Calculated properties

| formula | system | theory | remark | E_th (thermochemical, 0 K) [eV] |
|---|---|---|---|---|
| the gas-phase dissociative ionization e⁻ + GeMe3(StBu) → GeMe3⁺ + StBu + 2 e⁻ | - | r2SCAN-D4//ωB97X-D3(BJ) | not checked against measurements | 9.61 |
| Au(N2)⁻ + Cl dissociation channel of electron attachment to an isolated AuCl(N2) molecule | - | B2GP-PLYP-D3(BJ)//ωB97X-D3(BJ) | not checked against measurements | 1.92 |
| Cl⁺ fragment ion production via e⁻ + MoCl2I → MoClI + Cl⁺ + 2e⁻ in the gas phase | - | ωB97M-V//ωB97X-D3(BJ) | not checked against measurements | 16.86 |
| gas-phase dissociative ionization e⁻ + iPrNH2 → iPr⁺ + NH2 + 2 e⁻ | parent molecule: isopropylamine | ωB97M-V//ωB97X-D3(BJ) | - | 10.84 |
| gas-phase dissociative electron attachment e⁻ + PMe2(NHtBu) → PMe2 + NHtBu⁻ | - | ωB97M-V//ωB97X-D3(BJ) | not checked against measurements | 2.55 |
| the gas-phase ion-pair formation e⁻ + SnBr2 → SnBr⁺ + Br⁻ + e⁻ | - | CCSD(T)//ωB97X-D3(BJ) | not checked against measurements | 7.13 |
| gas-phase dissociative electron attachment e⁻ + WF5(OEt) → WF4(OEt) + F⁻ | - | r2SCAN-D4//ωB97X-D3(BJ) | not checked against measurements | 2.04 |
| I⁺ fragment ion production via e⁻ + RuI4 → RuI3 + I⁺ + 2e⁻ in the gas phase | - | B2GP-PLYP-D3(BJ)//ωB97X-D3(BJ) | not checked against measurements; includes a large, rough spin-orbit shift | 12.67 |
| reaction ZrFCl(g) + e⁻ → ZrCl(g) + F⁻(g) | - | ωB97M-V//ωB97X-D3(BJ) | not checked against measurements; a ground state's spin is unsure | 3.50 |
| reaction HCOOH(g) + e⁻ → HOCH(g) + O⁻(g) | parent molecule: formic acid | CCSD(T)//ωB97X-D3(BJ) | not checked against measurements | 6.08 |
| gas-phase dissociative electron attachment e⁻ + ZnMe(NHMe) → ZnMe + NHMe⁻ | - | CCSD(T)//ωB97X-D3(BJ) | not checked against measurements | 2.99 |
| the gas-phase ion-pair formation e⁻ + SiCpH2 → SiH2⁺ + Cp⁻ + e⁻ | - | B2GP-PLYP-D3(BJ)//ωB97X-D3(BJ) | not checked against measurements | 9.19 |
| the gas-phase dissociative electron attachment e⁻ + ZnMe(CH2tBu) → Zn(CH2tBu)⁻ + CH3 | - | ωB97M-V//ωB97X-D3(BJ) | not checked against measurements | 2.29 |
| HfF2⁻ + H dissociation channel of electron attachment to an isolated HfHF2 molecule | - | PBE0-D3(BJ)//ωB97X-D3(BJ) | not checked against measurements | 2.13 |
| PbCl⁻ + O dissociation channel of electron attachment to an isolated PbOCl molecule | - | ωB97M-V//ωB97X-D3(BJ) | not checked against measurements | 1.43 |
| the gas-phase dissociative ionization e⁻ + LuOF → LuO + F⁺ + 2 e⁻ | - | PBE0-D3(BJ)//ωB97X-D3(BJ) | not checked against measurements | 22.97 |